Relaxed structures from a DFT study of these cases:
- an O vacancy with added NH near the interface of orthorhombic Hf0.5Zr0.5O2(100) on amorphous Al2O3
- an O vacancy near the interface of orthorhombic Hf0.5Zr0.5O2(100) on amorphous Al2O3

They can include metastable forms and reference structures, such as a clean host or a free molecule. Learned potentials proposed many of the starting structures, and made any amorphous part.

A periodic cell (Al54HHf25NO180Zr25, charge +2, net moment 2 μB), relaxed in r2SCAN:
286
Lattice="11.3069 0 0 0.0483 11.343 0 0 0 24.4208" pbc="T T T"
O 6.213 1.592 0.092
O 7.106 3.975 0.069
O 8.615 6.149 0.146
O 3.618 8.196 0.103
O 7.482 8.744 0.13
O 4.491 10.777 0.094
O 1.388 3.427 0.158
O 4.689 4.49 0.216
O 8.948 2.187 0.445
O 10.076 10.111 0.364
O 11.124 6.47 0.508
O 1.817 11.006 0.516
Zr 6.431 11.087 0.927
Zr 4.138 6.396 1.04
Zr 1.91 1.668 1.131
Zr 8.866 4.282 1.131
Zr 11.094 8.349 1.211
Hf 5.544 3.043 1.444
Hf 1.071 5.085 1.402
Hf 9.869 0.639 1.527
Hf 7.535 7.236 1.493
Hf 3.248 9.742 1.453
O 3.788 1.825 1.8
O 8.175 10.961 1.962
O 10.649 4.037 2.055
O 1.543 8.602 2.054
O 5.92 6.189 2.231
O 9.44 7.936 2.406
O 0.408 1.149 2.486
O 2.793 5.647 2.518
O 5.087 10.217 2.468
O 7.31 3.42 2.564
O 6.068 1.219 2.691
O 3.861 8.005 2.723
O 1.631 3.403 2.77
O 8.366 5.686 2.78
O 10.584 10.278 2.826
O 0.371 6.4 3.098
O 7.095 8.551 3.109
O 2.642 10.946 3.115
O 9.387 1.771 3.2
O 4.876 3.942 3.213
Zr 4.35 0.652 3.7
Zr 8.809 9.677 3.683
Zr 11.142 2.906 3.762
Zr 6.587 5.137 3.845
Zr 2.11 7.434 3.768
Hf 7.55 1.857 4.053
Hf 3.068 4.094 4.093
Hf 9.874 6.385 4.053
Hf 5.321 8.665 4.069
Hf 0.8 10.911 4.068
O 3.162 2.028 4.614
O 0.936 8.87 4.631
O 7.707 11.126 4.614
O 9.991 4.35 4.653
O 5.44 6.622 4.702
O 0.142 1.287 5.121
O 2.409 5.831 5.125
O 9.208 8.107 5.082
O 4.681 10.4 5.116
O 6.932 3.545 5.194
O 5.791 1.319 5.354
O 1.294 3.563 5.392
O 8.084 5.847 5.377
O 3.544 8.136 5.369
O 10.347 10.386 5.394
O 8.837 2.037 5.82
O 4.333 4.293 5.844
O 11.119 6.575 5.804
O 6.609 8.857 5.809
O 2.073 11.086 5.83
Zr 1.949 1.796 6.377
Zr 8.743 4.097 6.391
Zr 4.222 6.371 6.388
Zr 11.003 8.643 6.356
Zr 6.506 10.915 6.359
Hf 9.983 0.628 6.684
Hf 5.499 2.885 6.724
Hf 0.959 5.155 6.699
Hf 7.749 7.431 6.693
Hf 3.256 9.706 6.711
O 3.79 1.716 7.28
O 10.575 3.998 7.304
O 6.074 6.267 7.267
O 1.532 8.579 7.28
O 8.326 10.822 7.282
O 0.449 1.12 7.733
O 2.724 5.659 7.717
O 7.267 3.416 7.786
O 9.517 7.96 7.756
O 5.045 10.204 7.787
O 6.16 1.156 8.014
O 1.615 3.387 8.028
O 8.442 5.676 7.996
O 3.894 7.956 7.99
O 10.671 10.202 7.984
O 9.403 1.771 8.475
O 4.906 3.982 8.497
O 0.361 6.292 8.452
O 7.163 8.52 8.472
O 2.682 10.809 8.497
Zr 4.388 0.594 9.002
Zr 11.104 2.874 9.022
Zr 6.619 5.166 9.017
Zr 2.095 7.405 8.973
Zr 8.879 9.717 9.013
Hf 3.086 4.029 9.319
Hf 9.856 6.416 9.328
Hf 0.812 10.841 9.264
Hf 7.604 1.887 9.383
Hf 5.366 8.593 9.359
O 5.366 6.554 9.845
O 3.213 1.989 9.913
O 0.919 8.836 9.918
O 7.724 11.174 9.922
O 10.104 4.391 10.037
O 2.423 5.744 10.242
O 0.183 1.201 10.312
O 7.009 3.591 10.399
O 9.242 8.134 10.416
O 4.725 10.346 10.495
O 8.074 5.868 10.569
O 3.496 8.076 10.641
O 10.289 10.458 10.592
O 5.768 1.354 10.682
O 1.316 3.493 10.682
O 11.1 6.668 11.146
O 6.683 8.875 11.068
O 8.903 2.026 11.162
O 4.355 4.244 11.238
O 2.086 10.935 11.191
Zr 1.881 1.608 11.485
Zr 4.101 6.282 11.614
Zr 11.007 8.783 11.619
Zr 6.596 10.873 11.597
Zr 8.671 4.145 11.681
Hf 0.795 5.127 11.767
Hf 7.83 7.39 11.96
Hf 3.325 9.57 12.002
Hf 5.369 2.75 12.141
Hf 10.05 0.642 12.168
O 5.911 6.694 12.394
O 3.454 1.983 12.708
O 10.576 4.155 12.699
O 8.457 10.691 12.692
O 2.334 5.869 12.763
O 1.5 8.529 12.785
O 0.439 1.67 12.941
O 7.117 3.316 12.985
O 8.33 5.686 13.144
O 9.59 8.069 13.116
O 11.123 10.351 13.077
O 6.053 0.822 13.193
O 3.865 7.757 13.366
N 5.129 10.039 13.356
O 7.241 8.332 13.787
O 9.472 1.984 13.898
O 2.893 10.449 13.92
Al 11.012 2.99 14.014
Al 5.606 7.589 14
Al 2.138 7.134 14.067
Al 8.63 9.492 14.065
Al 2.967 2.785 14.209
Al 1.178 9.837 14.164
O 1.464 3.692 14.289
O 4.447 3.688 14.267
Al 7.942 2.673 14.386
O 0.319 6.39 14.516
H 2.749 0.608 14.581
Al 10.121 7.298 14.717
Al 6.358 0.257 14.844
Al 7.687 5.637 14.792
O 5.928 5.984 14.85
O 2.575 1.373 15.2
Al 4.181 9.905 15.152
Al 4.452 5.096 15.274
O 1.72 8.425 15.286
O 7.75 10.502 15.268
O 2.8 5.858 15.356
O 10.014 8.995 15.357
O 7.003 1.733 15.473
O 8.089 4.064 15.464
Al 0.956 4.99 15.482
O 10.766 3.915 15.645
O 5.146 8.414 15.557
O 0.71 10.872 15.587
O 8.857 6.594 15.736
O 5.064 11.289 15.891
Al 1.75 0.546 16.58
Al 10.938 9.905 16.566
O 3.08 10.132 16.618
Al 9.356 3.944 16.732
O 4.4 4.838 17.019
Al 2.201 8.66 16.986
Al 8.151 10.275 16.978
Al 6.044 8.111 17.083
Al 7.331 1.95 17.175
O 9.085 2.265 17.305
O 1.202 5.257 17.266
O 7.788 8.605 17.348
O 9.766 10.852 17.421
Al 2.941 5.711 17.548
O 6.6 6.429 17.456
Al 4.378 11.085 17.58
O 0.508 1.243 17.69
Al 8.521 6.877 17.703
O 7.243 0.268 17.754
O 3.139 7.437 17.778
O 0.692 9.183 17.794
O 2.906 0.854 17.89
O 6.446 3.197 17.86
Al 5.926 4.821 17.943
O 5.274 9.449 17.925
O 8.967 5.082 18.013
Al 10.128 1.124 18.247
O 10.315 7.175 18.247
Al 0.214 5.895 18.611
O 5.073 0.276 19.106
Al 1.662 1.17 19.177
Al 11.331 8.369 19.308
O 3.131 5.415 19.351
Al 6.931 0.13 19.492
O 1.225 7.056 19.468
Al 5.01 9.29 19.644
O 10.249 2.169 19.736
O 1.685 2.922 19.708
O 5.863 4.937 19.698
O 7.975 6.832 19.716
O 10.853 4.795 19.799
Al 3.068 7.302 19.807
O 8.848 0.229 19.927
O 5.008 7.534 19.862
O 3.222 9.258 19.855
Al 9.04 5.171 19.977
O 0.535 11.229 19.956
O 9.81 8.936 20.133
O 8.133 3.729 20.318
Al 3.078 3.926 20.258
Al 6.297 6.477 20.343
O 6.854 1.649 20.372
O 4.463 2.86 20.351
Al 0.102 3.261 20.415
O 6.486 10.02 20.359
O 2.741 0.605 20.531
Al 4.427 1.114 20.495
Al 6.297 3.387 20.519
Al 8.646 2.021 20.61
Al 10.274 10.616 20.659
Al 2.045 10.293 20.756
O 0.805 8.989 20.964
Al 8.896 7.73 21.149
O 9.303 6.028 21.578
O 3.026 7.217 21.797
O 2.529 4.33 21.94
O 5.006 0.307 21.978
O 0.241 2.791 22.113
O 6.395 6.269 22.08
O 7.737 8.721 22.064
Al 6.335 10.316 22.11
O 6.264 3.514 22.312
O 8.778 2.076 22.377
O 0.463 6.383 22.426
Al 0.272 8.143 22.405
O 2.771 10.137 22.422
O 10.299 10.609 22.405
O 5.288 8.919 22.538
Al 2.123 5.935 22.639
Al 3.583 8.593 22.805
Al 1.813 3.011 22.918
O 9.871 8.025 22.907
Al 3.646 0.163 23.126
Al 6.57 7.798 23.114
Al 10.058 6.03 23.292
O 2.751 1.633 23.396
Al 7.35 2.482 23.427
Al 10.207 2.494 23.4
Al 6.055 4.982 23.407
Al 8.847 9.612 23.407
O 7.454 10.91 23.368
O 10.036 4.248 23.766
O 0.823 8.965 23.824
Al 0.257 10.709 23.812
O 11.154 1.129 24.231
O 5.924 6.698 24.34
O 2.41 5.859 24.367

A periodic cell (Al54HHf25NO180Zr25, charge +4), relaxed in r2SCAN:
286
Lattice="11.3069 0 0 0.0483 11.343 0 0 0 24.4208" pbc="T T T"
O 6.21 1.574 0.107
O 7.097 3.961 0.093
O 8.605 6.143 0.138
O 3.616 8.187 0.097
O 7.464 8.743 0.12
O 4.491 10.755 0.086
O 1.386 3.416 0.175
O 4.681 4.478 0.222
O 8.932 2.179 0.441
O 10.064 10.108 0.353
O 11.114 6.465 0.507
O 1.811 10.997 0.513
Zr 6.424 11.066 0.921
Zr 4.131 6.385 1.035
Zr 1.905 1.653 1.137
Zr 8.861 4.281 1.127
Zr 11.084 8.348 1.201
Hf 5.537 3.029 1.448
Hf 1.062 5.077 1.403
Hf 3.238 9.731 1.444
Hf 9.859 0.633 1.522
Hf 7.523 7.23 1.48
O 3.783 1.81 1.811
O 1.534 8.592 2.047
O 8.168 10.951 1.962
O 10.637 4.032 2.063
O 5.911 6.187 2.231
O 9.43 7.93 2.399
O 0.395 1.143 2.49
O 2.783 5.639 2.52
O 5.073 10.21 2.467
O 7.303 3.412 2.579
O 6.061 1.21 2.707
O 3.852 7.995 2.713
O 1.622 3.392 2.776
O 8.356 5.68 2.772
O 10.581 10.267 2.812
O 0.361 6.393 3.097
O 7.086 8.547 3.099
O 2.63 10.943 3.111
O 9.375 1.758 3.205
O 4.868 3.935 3.217
Zr 4.336 0.647 3.691
Zr 8.796 9.675 3.661
Zr 11.127 2.902 3.755
Zr 6.579 5.127 3.832
Zr 2.1 7.426 3.75
Hf 9.861 6.383 4.033
Hf 5.31 8.661 4.048
Hf 7.538 1.853 4.056
Hf 3.058 4.088 4.085
Hf 0.788 10.913 4.052
O 3.156 2.024 4.626
O 0.929 8.872 4.622
O 7.696 11.119 4.615
O 9.981 4.35 4.661
O 5.43 6.617 4.701
O 0.134 1.287 5.127
O 2.4 5.826 5.123
O 9.197 8.105 5.073
O 4.67 10.394 5.11
O 6.916 3.544 5.214
O 5.789 1.31 5.387
O 1.279 3.562 5.39
O 8.07 5.844 5.366
O 3.528 8.134 5.354
O 10.331 10.39 5.38
O 8.829 2.042 5.826
O 11.108 6.577 5.796
O 6.597 8.856 5.796
O 2.058 11.088 5.831
O 4.318 4.285 5.851
Zr 10.999 8.644 6.318
Zr 6.505 10.899 6.343
Zr 1.941 1.798 6.362
Zr 8.731 4.099 6.375
Zr 4.211 6.366 6.361
Hf 9.979 0.633 6.665
Hf 5.487 2.886 6.731
Hf 0.941 5.156 6.676
Hf 7.746 7.43 6.662
Hf 3.247 9.706 6.676
O 3.776 1.712 7.295
O 10.561 4.005 7.312
O 6.064 6.285 7.266
O 1.518 8.586 7.269
O 8.324 10.829 7.276
O 0.436 1.125 7.747
O 2.703 5.665 7.712
O 9.515 7.96 7.745
O 7.264 3.418 7.817
O 5.027 10.209 7.775
O 1.605 3.382 8.024
O 8.43 5.687 7.985
O 3.879 7.955 7.964
O 10.681 10.201 7.966
O 6.132 1.171 8.097
O 0.344 6.298 8.449
O 7.163 8.543 8.443
O 9.391 1.776 8.484
O 4.894 4.02 8.484
O 2.67 10.815 8.506
Zr 2.067 7.428 8.937
Zr 4.348 0.589 8.999
Zr 11.091 2.882 9.004
Zr 6.601 5.189 8.99
Zr 8.908 9.691 8.953
Hf 3.061 4.094 9.274
Hf 9.843 6.411 9.313
Hf 5.351 8.605 9.288
Hf 0.795 10.865 9.256
Hf 7.603 1.914 9.389
O 5.359 6.59 9.833
O 3.299 2.053 9.946
O 0.91 8.859 9.928
O 7.768 11.178 9.882
O 10.078 4.389 10.036
O 2.393 5.791 10.232
O 0.196 1.22 10.341
O 6.921 3.601 10.441
O 9.231 8.132 10.415
O 4.755 10.346 10.501
O 8.064 5.852 10.561
O 3.474 8.125 10.604
O 10.278 10.466 10.597
O 1.329 3.522 10.674
O 5.843 1.306 10.908
O 6.688 8.849 11.019
O 8.918 2.048 11.155
O 4.31 4.35 11.173
O 11.084 6.677 11.161
O 2.102 10.981 11.188
Zr 1.928 1.661 11.465
Zr 6.726 10.79 11.485
Zr 4.094 6.371 11.579
Zr 10.998 8.787 11.603
Zr 8.689 4.133 11.67
Hf 0.818 5.158 11.772
Hf 5.353 2.938 12.029
Hf 7.831 7.355 11.953
Hf 3.308 9.601 11.959
Hf 10.116 0.685 12.152
O 5.915 6.673 12.398
O 3.547 1.972 12.7
O 10.584 4.167 12.688
O 2.357 5.949 12.734
O 8.424 10.787 12.749
O 1.519 8.588 12.781
O 0.5 1.688 12.941
O 7.113 3.174 12.983
O 8.297 5.656 13.142
O 9.555 8.072 13.128
O 11.106 10.366 13.08
O 3.917 7.866 13.343
N 5.027 10.275 13.482
O 5.81 11.296 13.509
O 7.17 8.466 13.692
O 9.536 1.978 13.888
O 2.974 10.489 13.935
Al 11.059 3.014 13.998
Al 5.632 7.574 14.005
Al 2.17 7.168 14.057
Al 8.665 9.495 14.058
Al 3.012 2.823 14.169
O 1.508 3.74 14.22
O 4.476 3.756 14.185
Al 1.179 9.862 14.159
Al 8.005 2.644 14.376
O 0.35 6.417 14.507
H 2.805 0.665 14.634
Al 10.145 7.302 14.729
Al 7.712 5.601 14.817
O 5.963 5.987 14.858
O 2.603 1.446 15.215
Al 6.465 0.107 15.272
Al 4.466 5.119 15.265
O 2.827 5.888 15.304
O 1.79 8.463 15.271
O 10.101 8.996 15.343
Al 4.117 9.817 15.269
O 7.027 1.692 15.425
O 7.859 10.389 15.389
O 8.145 4.024 15.457
Al 1.009 5.015 15.462
O 10.828 3.912 15.63
O 5.201 8.405 15.573
O 0.76 10.909 15.586
O 8.861 6.604 15.719
O 5.004 11.233 15.99
Al 1.702 0.671 16.584
Al 11.001 9.911 16.565
Al 9.424 3.91 16.734
O 3.083 10.045 16.709
O 4.391 4.81 17.001
Al 2.197 8.591 17.025
Al 6.055 8.073 17.137
Al 8.252 10.186 17.11
Al 7.383 1.96 17.163
O 9.121 2.235 17.305
O 1.236 5.254 17.254
O 7.809 8.544 17.43
O 6.61 6.384 17.457
O 9.837 10.822 17.461
Al 2.964 5.669 17.609
O 7.25 0.24 17.686
O 0.482 1.311 17.704
Al 8.535 6.83 17.744
Al 4.31 11.027 17.667
O 6.441 3.178 17.784
O 3.181 7.392 17.786
O 0.696 9.137 17.791
O 2.865 0.83 17.896
Al 5.919 4.788 17.939
O 9.008 5.045 18
O 5.301 9.421 17.976
Al 10.128 1.097 18.326
O 10.327 7.145 18.255
Al 0.232 5.875 18.61
O 5.08 0.326 19.089
Al 1.643 1.168 19.196
Al 11.329 8.343 19.312
O 3.147 5.388 19.385
Al 6.901 0.146 19.456
O 1.247 7.044 19.455
O 1.697 2.913 19.731
O 5.867 4.889 19.691
O 7.99 6.785 19.713
Al 5.043 9.223 19.695
O 8.876 0.238 19.845
O 10.261 2.184 19.774
O 10.875 4.793 19.811
Al 3.081 7.275 19.838
O 5.027 7.478 19.874
O 3.249 9.235 19.867
O 0.522 11.217 19.924
Al 9.064 5.152 19.997
O 9.801 8.92 20.121
O 8.133 3.726 20.324
Al 3.089 3.904 20.297
O 6.496 10.04 20.35
O 6.877 1.644 20.358
O 4.471 2.844 20.386
Al 0.121 3.268 20.445
Al 6.317 6.42 20.351
O 2.735 0.583 20.524
Al 4.416 1.102 20.506
Al 8.656 2.025 20.62
Al 6.302 3.367 20.558
Al 10.272 10.598 20.646
Al 2.051 10.272 20.752
O 0.8 8.979 20.951
Al 8.901 7.715 21.16
O 9.31 6.014 21.588
O 3.024 7.206 21.798
O 5.002 0.297 21.978
O 2.534 4.324 21.963
O 0.253 2.788 22.134
O 6.404 6.238 22.085
O 7.728 8.707 22.052
Al 6.335 10.317 22.106
O 6.279 3.489 22.337
O 8.785 2.06 22.381
O 0.461 6.38 22.425
Al 0.27 8.137 22.403
O 2.764 10.128 22.42
O 10.293 10.608 22.388
O 5.282 8.907 22.5
Al 2.118 5.929 22.648
Al 3.581 8.587 22.803
Al 1.821 3.007 22.94
O 9.867 8.024 22.897
Al 3.64 0.152 23.129
Al 6.561 7.784 23.102
Al 10.059 6.022 23.298
O 2.754 1.624 23.406
Al 10.212 2.487 23.403
Al 6.055 4.963 23.42
Al 8.839 9.608 23.399
O 7.454 10.908 23.36
Al 7.37 2.458 23.458
O 10.035 4.24 23.774
O 0.816 8.964 23.819
Al 0.248 10.707 23.804
O 11.148 1.122 24.238
O 5.915 6.69 24.336
O 2.399 5.853 24.374

A periodic cell (Al54HHf25NO180Zr25, charge +4), relaxed in r2SCAN:
286
Lattice="11.3069 0 0 0.0483 11.343 0 0 0 24.4208" pbc="T T T"
O 6.209 1.574 0.098
O 7.095 3.958 0.094
O 8.604 6.14 0.136
O 3.619 8.184 0.098
O 7.475 8.732 0.116
O 4.492 10.751 0.088
O 1.385 3.414 0.165
O 4.679 4.475 0.208
O 8.925 2.178 0.433
O 10.066 10.107 0.359
O 11.112 6.463 0.505
O 1.81 11.001 0.514
Zr 6.417 11.071 0.923
Zr 4.127 6.381 1.03
Zr 1.894 1.653 1.135
Zr 8.853 4.283 1.125
Zr 11.075 8.344 1.208
Hf 5.53 3.029 1.438
Hf 1.056 5.074 1.396
Hf 3.231 9.73 1.442
Hf 9.85 0.632 1.521
Hf 7.517 7.23 1.48
O 3.774 1.81 1.803
O 8.16 10.949 1.961
O 10.63 4.032 2.057
O 1.522 8.602 2.051
O 5.898 6.19 2.224
O 9.416 7.931 2.402
O 0.383 1.144 2.489
O 2.77 5.643 2.516
O 5.06 10.214 2.469
O 7.289 3.416 2.576
O 6.051 1.209 2.693
O 3.837 7.997 2.711
O 1.609 3.393 2.767
O 8.343 5.68 2.768
O 10.564 10.269 2.816
O 0.343 6.401 3.091
O 7.068 8.548 3.095
O 2.615 10.945 3.108
O 9.359 1.762 3.197
O 4.851 3.936 3.206
Zr 4.319 0.655 3.682
Zr 11.11 2.906 3.75
Zr 2.082 7.432 3.748
Zr 8.777 9.681 3.661
Zr 6.559 5.131 3.827
Hf 7.521 1.858 4.047
Hf 9.843 6.389 4.032
Hf 5.291 8.667 4.045
Hf 3.041 4.093 4.077
Hf 0.772 10.915 4.05
O 3.129 2.028 4.615
O 0.904 8.874 4.625
O 7.672 11.124 4.61
O 9.96 4.354 4.655
O 5.404 6.62 4.693
O 0.108 1.29 5.121
O 2.372 5.831 5.117
O 9.171 8.109 5.074
O 4.643 10.401 5.106
O 6.892 3.548 5.204
O 3.502 8.14 5.35
O 5.759 1.319 5.362
O 1.252 3.569 5.378
O 8.044 5.849 5.359
O 10.303 10.395 5.378
O 8.803 2.048 5.816
O 4.291 4.292 5.84
O 11.079 6.585 5.795
O 6.571 8.863 5.791
O 2.03 11.094 5.827
Zr 10.964 8.652 6.32
Zr 6.468 10.912 6.333
Zr 1.91 1.805 6.352
Zr 8.702 4.105 6.367
Zr 4.182 6.372 6.353
Hf 9.95 0.64 6.66
Hf 5.461 2.89 6.715
Hf 0.911 5.159 6.667
Hf 7.716 7.437 6.657
Hf 3.216 9.712 6.674
O 3.746 1.72 7.276
O 10.529 4.014 7.305
O 6.033 6.29 7.257
O 1.482 8.6 7.274
O 8.288 10.84 7.27
O 0.404 1.134 7.74
O 2.669 5.671 7.703
O 9.477 7.974 7.749
O 7.231 3.426 7.804
O 4.993 10.215 7.768
O 1.567 3.391 8.007
O 8.4 5.693 7.977
O 3.841 7.959 7.956
O 10.64 10.211 7.969
O 6.102 1.176 8.056
O 0.308 6.309 8.446
O 7.125 8.547 8.434
O 9.354 1.782 8.474
O 4.861 4.015 8.473
O 2.632 10.824 8.499
Zr 2.033 7.43 8.927
Zr 4.317 0.605 8.981
Zr 11.054 2.893 8.996
Zr 6.565 5.189 8.979
Zr 8.845 9.724 8.955
Hf 0.759 10.881 9.245
Hf 3.026 4.086 9.261
Hf 9.802 6.434 9.302
Hf 5.314 8.606 9.281
Hf 7.558 1.913 9.377
O 5.316 6.589 9.819
O 3.223 2.042 9.91
O 0.887 8.872 9.943
O 7.689 11.187 9.885
O 10.068 4.42 10.037
O 2.357 5.786 10.218
O 0.145 1.232 10.328
O 6.896 3.609 10.43
O 9.179 8.156 10.426
O 8.029 5.858 10.542
O 4.662 10.347 10.477
O 3.419 8.111 10.602
O 10.237 10.484 10.58
O 1.287 3.527 10.656
O 5.764 1.331 10.829
O 6.616 8.851 11.001
O 8.889 2.081 11.126
O 4.278 4.339 11.158
O 11.037 6.715 11.161
O 2.022 10.985 11.213
Zr 1.88 1.671 11.46
Zr 6.577 10.801 11.489
Zr 4.055 6.357 11.568
Zr 10.942 8.813 11.576
Zr 8.662 4.145 11.657
Hf 0.775 5.178 11.732
Hf 7.774 7.353 11.932
Hf 3.233 9.587 11.943
Hf 5.322 2.933 12.025
Hf 10.062 0.719 12.123
O 5.885 6.65 12.379
O 3.492 2.017 12.664
O 10.574 4.19 12.688
O 2.302 5.956 12.721
O 8.32 10.862 12.658
O 0.455 1.686 12.931
O 1.426 8.666 12.879
O 7.09 3.189 12.965
O 8.292 5.677 13.129
O 10.88 10.36 13.119
O 9.524 8.103 13.179
O 3.876 7.819 13.318
O 5.634 0.064 13.419
N 4.838 10.24 13.459
O 7.123 8.486 13.631
O 9.505 2.011 13.859
Al 8.57 9.553 13.862
O 3.407 10.598 13.866
Al 11.041 3.023 13.991
Al 5.603 7.581 13.974
Al 2.213 7.152 14.087
Al 3.013 2.833 14.16
O 1.5 3.71 14.249
O 4.49 3.75 14.16
Al 0.741 9.632 14.319
Al 7.975 2.664 14.362
O 0.4 6.427 14.539
H 3.049 0.7 14.669
Al 10.183 7.29 14.733
Al 7.725 5.629 14.811
O 5.978 5.993 14.836
Al 6.472 0.065 15.04
O 2.713 1.442 15.222
Al 4.503 5.102 15.257
O 2.859 5.851 15.303
O 2.013 8.499 15.29
O 10.594 8.914 15.346
Al 4.157 9.755 15.347
O 7.945 10.381 15.31
O 7.052 1.633 15.386
O 8.135 4.04 15.449
Al 1.027 4.998 15.471
O 10.818 3.928 15.627
O 5.206 8.342 15.587
O 0.833 10.902 15.593
O 8.878 6.647 15.708
O 5.134 11.145 15.994
Al 1.828 0.622 16.583
Al 9.415 3.899 16.727
Al 11.116 9.954 16.695
O 3.11 10.129 16.755
O 4.44 4.799 16.995
Al 7.396 1.901 17.122
Al 6.087 8.05 17.141
Al 2.285 8.614 17.073
Al 8.25 10.196 17.058
O 9.144 2.209 17.27
O 1.276 5.235 17.259
O 6.658 6.37 17.45
O 7.844 8.547 17.39
O 9.842 10.796 17.458
Al 3.008 5.654 17.604
O 7.298 0.219 17.714
O 0.542 1.202 17.7
O 6.496 3.156 17.744
Al 8.574 6.836 17.746
Al 4.41 11.073 17.665
O 3.238 7.379 17.799
O 2.968 0.909 17.9
Al 5.972 4.764 17.923
O 0.806 9.161 17.884
O 9.044 5.05 17.992
O 5.327 9.401 17.977
Al 10.159 1.092 18.303
O 10.376 7.155 18.25
Al 0.267 5.866 18.603
O 5.147 0.318 19.108
Al 1.703 1.154 19.194
O 3.195 5.37 19.382
Al 0.076 8.32 19.353
Al 6.968 0.129 19.477
O 1.291 7.014 19.467
O 10.292 2.184 19.738
O 1.725 2.898 19.727
O 5.92 4.872 19.674
O 8.027 6.789 19.705
Al 5.075 9.212 19.698
O 10.905 4.789 19.808
Al 3.125 7.252 19.849
O 8.92 0.23 19.863
O 5.067 7.465 19.875
O 3.283 9.213 19.881
Al 9.099 5.15 19.996
O 0.57 11.213 19.963
O 9.845 8.911 20.134
O 8.174 3.722 20.323
Al 3.119 3.889 20.294
Al 6.355 6.404 20.343
O 6.919 1.638 20.365
O 4.508 2.837 20.387
Al 0.149 3.258 20.433
O 6.53 10.024 20.358
O 2.789 0.563 20.517
Al 4.464 1.096 20.511
Al 8.695 2.022 20.616
Al 6.341 3.359 20.56
Al 10.311 10.592 20.658
Al 2.084 10.26 20.759
O 0.841 8.957 20.971
Al 8.928 7.714 21.164
O 9.333 6.013 21.586
O 3.061 7.187 21.803
O 5.031 0.291 21.988
O 2.549 4.313 21.955
O 0.263 2.784 22.125
O 6.435 6.227 22.078
O 7.752 8.7 22.055
Al 6.357 10.308 22.112
O 6.305 3.485 22.335
O 8.808 2.055 22.377
O 0.478 6.377 22.427
Al 0.288 8.133 22.423
O 2.787 10.12 22.427
O 10.314 10.596 22.398
O 5.304 8.899 22.502
Al 2.134 5.919 22.643
Al 3.604 8.578 22.803
Al 1.831 3.001 22.934
O 9.883 8.016 22.91
Al 3.657 0.151 23.125
Al 6.581 7.772 23.098
Al 10.069 6.02 23.301
O 2.761 1.617 23.399
Al 10.225 2.489 23.401
Al 6.064 4.959 23.415
Al 8.85 9.601 23.406
O 7.47 10.903 23.368
Al 7.39 2.45 23.461
O 10.04 4.239 23.775
O 0.825 8.963 23.838
Al 0.255 10.705 23.814
O 11.149 1.124 24.242
O 5.913 6.683 24.325
O 2.399 5.846 24.371
